We ran DFT-r2SCAN on the Rh-Hf-Sn compound Rh₂HfSn (I4/mmm) and found that its occupation n_4d per Rh atom is 8.4, its centroid of the occupied Rh 4d PDOS (E_F = 0) is -3.16 eV, its occupation n_5d per Hf atom is 2.9, its centroid of the occupied Hf 5d PDOS (E_F = 0) is -3.41 eV, its occupation n_5s per Sn atom is 1.2 and its centroid of the occupied Sn 5s PDOS (E_F = 0) is -9.04 eV.
We ran DFT-r2SCAN on the Y-Pd-Pt compound Y₃PdPt₈ (R3m) and found that its occupation n_4d per Y atom is 2.0, its centroid of the occupied Y 4d PDOS (E_F = 0) is -3.15 eV, its occupation n_4d per Pd atom is 9.4, its centroid of the occupied Pd 4d PDOS (E_F = 0) is -1.91 eV, its occupation n_5d per Pt atom is 8.9 and its centroid of the occupied Pt 5d PDOS (E_F = 0) is -3.50 eV.
When CuO₆Se₂Sr (C2/c) is calculated with DFT-r2SCAN, the occupation n_3d per Cu atom is 9.2, the normalized first moment of the occupied Cu 3d projected density of states about the VBM is -2.19 eV, the occupation n_4p per Se atom is 2.1, the normalized first moment of the occupied Se 4p projected density of states about the VBM is -5.22 eV, the occupation n_2p per O atom is 5.0 and the normalized first moment of the occupied O 2p projected density of states about the VBM is -3.06 eV.
When vanadium oxydifluoride (P1) is calculated with r2SCAN+U, the occupation n_3d per V atom is 2.9, the normalized first moment of the occupied V 3d projected density of states about the VBM is -3.67 eV, the occupation n_2p per O atom is 4.6, the normalized first moment of the occupied O 2p projected density of states about the VBM is -3.66 eV, the occupation n_2p per F atom is 5.6 and the normalized first moment of the occupied F 2p projected density of states about the VBM is -4.87 eV.
When KNa4SbO5 (C2/m) is calculated with DFT-r2SCAN, the occupation n_2p per O atom is 5.2 and the normalized first moment of the occupied O 2p projected density of states about the VBM is -1.42 eV.
We ran r2SCAN+rVV10 on N₄OSr₈ (F-43m) and found that its occupation n_2p per O atom is 5.4, its normalized first moment of the occupied O 2p projected density of states about the VBM is -3.12 eV, its occupation n_2p per N atom is 4.8 and its normalized first moment of the occupied N 2p projected density of states about the VBM is -1.49 eV.
We ran DFT-r2SCAN on Pd4Ag3Ga (I4/mmm) and found that its occupation n_4p per Ga atom is 2.1 and its centroid of the occupied Ga 4p PDOS (E_F = 0) is -3.92 eV.
We ran r2SCAN+rVV10 on Sr3BiP (Pm-3m) and found that its occupation n_6s per Bi atom is 1.9, its normalized first moment of the occupied Bi 6s projected density of states about the VBM is -9.71 eV, its occupation n_6p per Bi atom is 4.8, its normalized first moment of the occupied Bi 6p projected density of states about the VBM is -1.13 eV, its occupation n_3p per P atom is 5.0 and its normalized first moment of the occupied P 3p projected density of states about the VBM is -1.87 eV.
When the La-Mg-Pt-Ga compound LaMgPt₂Ga₂ (P-3m1) is calculated with DFT-r2SCAN, the occupation n_4s per Ga atom is 1.3, the centroid of the occupied Ga 4s PDOS (E_F = 0) is -6.83 eV, the occupation n_4p per Ga atom is 2.4 and the centroid of the occupied Ga 4p PDOS (E_F = 0) is -3.16 eV.
When orthorhombic chromium(II) iodide is calculated with r2SCAN+U+rVV10, the occupation n_3d per Cr atom is 4.7, the normalized first moment of the occupied Cr 3d projected density of states about the VBM is -1.81 eV, the occupation n_5p per I atom is 5.4 and the normalized first moment of the occupied I 5p projected density of states about the VBM is -2.67 eV.
When the U-Co-Zn compound UCo₂Zn₂₀ (Fd-3m) is calculated with DFT-r2SCAN, the occupation n_6d per U atom is 4.6, the centroid of the occupied U 6d PDOS (E_F = 0) is -2.37 eV, the occupation n_5f per U atom is 2.9, the centroid of the occupied U 5f PDOS (E_F = 0) is -0.52 eV, the occupation n_3d per Co atom is 8.3 and the centroid of the occupied Co 3d PDOS (E_F = 0) is -1.70 eV.
When antiperovskite manganese copper nitride (Pm-3m) is calculated with DFT-r2SCAN, the occupation n_3d per Mn atom is 5.6, the centroid of the occupied Mn 3d PDOS (E_F = 0) is -2.85 eV, the occupation n_3d per Cu atom is 9.7, the centroid of the occupied Cu 3d PDOS (E_F = 0) is -3.02 eV, the occupation n_2p per N atom is 4.4 and the centroid of the occupied N 2p PDOS (E_F = 0) is -6.21 eV.
When rubidium silver yttrium chloride (RbAgYCl₅) (C2/c) is calculated with r2SCAN+rVV10, the occupation n_4p per Rb atom is 6.0, the normalized first moment of the occupied Rb 4p projected density of states about the VBM is -9.32 eV, the occupation n_4d per Ag atom is 9.9, the normalized first moment of the occupied Ag 4d projected density of states about the VBM is -1.50 eV, the occupation n_4d per Y atom is 1.6 and the occupation n_3p per Cl atom is 5.5.
We ran DFT-r2SCAN on manganese nickel silicide (Mn₄Ni₁₅Si) (P4/mmm) and found that its occupation n_3d per Mn atom is 5.7, its centroid of the occupied Mn 3d PDOS (E_F = 0) is -2.56 eV, its occupation n_3d per Ni atom is 8.8, its centroid of the occupied Ni 3d PDOS (E_F = 0) is -2.17 eV, its occupation n_3p per Si atom is 3.1 and its centroid of the occupied Si 3p PDOS (E_F = 0) is -5.10 eV.
When the Cu-Ag compound Cu₃Ag (C2/m) is calculated with DFT-r2SCAN, the occupation n_3d per Cu atom is 9.8, the centroid of the occupied Cu 3d PDOS (E_F = 0) is -2.86 eV, the occupation n_4d per Ag atom is 9.8 and the centroid of the occupied Ag 4d PDOS (E_F = 0) is -5.11 eV.
When barium palladium hafnium selenide (BaPdHfSe₃) (Cmcm) is calculated with DFT-r2SCAN, the occupation n_5p per Ba atom is 6.0, the normalized first moment of the occupied Ba 5p projected density of states about the VBM is -13.95 eV, the occupation n_4d per Pd atom is 9.3, the normalized first moment of the occupied Pd 4d projected density of states about the VBM is -2.77 eV, the occupation n_5d per Hf atom is 2.7 and the occupation n_4p per Se atom is 4.8.
We ran DFT-r2SCAN on BMn₆P (C2) and found that its occupation n_3d per Mn atom is 5.7, its centroid of the occupied Mn 3d PDOS (E_F = 0) is -2.86 eV, its occupation n_2p per B atom is 3.0, its centroid of the occupied B 2p PDOS (E_F = 0) is -3.77 eV, its occupation n_3p per P atom is 3.9 and its centroid of the occupied P 3p PDOS (E_F = 0) is -5.58 eV.
We ran DFT-r2SCAN on BaMg2AgSi (I4mm) and found that its occupation n_5p per Ba atom is 6.0, its centroid of the occupied Ba 5p PDOS (E_F = 0) is -13.68 eV, its occupation n_4d per Ag atom is 9.9, its centroid of the occupied Ag 4d PDOS (E_F = 0) is -5.08 eV, its occupation n_3p per Si atom is 4.2 and its centroid of the occupied Si 3p PDOS (E_F = 0) is -1.82 eV.
When the Ca-Ni-In compound Ca₃Ni₂In₅ (P4/mbm) is calculated with DFT-r2SCAN, the occupation n_3d per Ni atom is 9.0, the centroid of the occupied Ni 3d PDOS (E_F = 0) is -1.60 eV, the occupation n_5s per In atom is 1.3, the centroid of the occupied In 5s PDOS (E_F = 0) is -5.64 eV, the occupation n_5p per In atom is 2.6 and the centroid of the occupied In 5p PDOS (E_F = 0) is -2.51 eV.
We ran DFT-r2SCAN on Zr2VSe4 (C2/m) and found that its occupation n_4d per Zr atom is 3.0, its occupation n_3d per V atom is 3.8, its centroid of the occupied V 3d PDOS (E_F = 0) is -2.02 eV, its occupation n_4p per Se atom is 4.6 and its centroid of the occupied Se 4p PDOS (E_F = 0) is -4.20 eV.
We ran DFT-r2SCAN on ZnGa2Al4 (R-3m) and found that its occupation n_3d per Zn atom is 9.9, its centroid of the occupied Zn 3d PDOS (E_F = 0) is -7.97 eV, its occupation n_4s per Ga atom is 1.2, its centroid of the occupied Ga 4s PDOS (E_F = 0) is -5.62 eV, its occupation n_4p per Ga atom is 2.0 and its centroid of the occupied Ga 4p PDOS (E_F = 0) is -4.64 eV.
When Ni2CoTe2 (Ibam) is calculated with DFT-r2SCAN, the occupation n_3d per Ni atom is 8.9, the centroid of the occupied Ni 3d PDOS (E_F = 0) is -1.74 eV, the occupation n_3d per Co atom is 8.0, the centroid of the occupied Co 3d PDOS (E_F = 0) is -1.83 eV, the occupation n_5s per Te atom is 1.8 and the centroid of the occupied Te 5s PDOS (E_F = 0) is -12.68 eV.
We ran r2SCAN+U on B₂MgMn₂O₆ (R3) and found that its occupation n_3d per Mn atom is 5.2, its normalized first moment of the occupied Mn 3d projected density of states about the VBM is -2.41 eV, its occupation n_2p per B atom is 1.0, its normalized first moment of the occupied B 2p projected density of states about the VBM is -5.92 eV, its occupation n_2p per O atom is 5.1 and its normalized first moment of the occupied O 2p projected density of states about the VBM is -4.26 eV.
We ran DFT-r2SCAN on the Ti-V-Co compound Ti₃VCo₂ (P4/mmm) and found that its occupation n_3d per Ti atom is 3.0, its centroid of the occupied Ti 3d PDOS (E_F = 0) is -1.87 eV, its occupation n_3d per V atom is 4.0, its centroid of the occupied V 3d PDOS (E_F = 0) is -1.21 eV, its occupation n_3d per Co atom is 7.8 and its centroid of the occupied Co 3d PDOS (E_F = 0) is -2.47 eV.